| compound | symmetry | functional | remark | alloy formation energy referenced to the Fm$\bar{3}$m phases of calcium and silver [meV/atom] |
|---|---|---|---|---|
| cubic Ca$_{3}$Ag | Pm$\bar{3}$m, no. 221 | r2SCAN meta-GGA | doubtful: the cell and its end members may not have kept one structure | 0.282 |